Calculated properties

At the LAK on r2SCAN geometries level, an O atom (bonded to 2 In and 1 Zn; 2.70 Å from the defect) at an O vacancy holding one H (charge +1; as H on metal; the missing O was bonded to 1 In, 1 Ga and 2 Zn; nearest metals Zn at 1.8 Å, In at 2.2 Å, Zn at 2.3 Å, Zn at 3.0 Å and Ga at 3.1 Å) in amorphous InGaZnO4 (cooled at 3 K/ps) (remark: such values missed their lab check; a learned potential made the glass) shows a nuclear quadrupole coupling constant C_Q of ¹⁷O of 5.02 MHz.